First-principles data

HISS predicts that a Cr substitutional on Sn in cassiterite (SnO$_2$) (net spin moment: 2 μB for charge 0, 3 μB for charge -1) (remark: such values missed their lab check) has a relaxation energy (charge 0, from the geometry of charge -1) of 0.94 eV, a Huang Rhys factor (charge 0, from the geometry of charge -1) of 13, an effective phonon energy (charge 0, along the 0/-1 configuration coordinate) of 67 meV, a relaxation energy (charge -1, from the geometry of charge 0) of 0.97 eV, a Huang Rhys factor (charge -1, from the geometry of charge 0) of 14 and an effective phonon energy (charge -1, along the 0/-1 configuration coordinate) of 66 meV.